First-principles data

r2SCAN gives KBiZr2O6 (space group C2/m) (-0.75% biaxial strain in the (010) plane) an atomic volume of 18.1 Å3/atom.
PBE predicts that K₂LaLuS₄ (space group C2/m) has an atomic volume of 27.2 Å3/atom.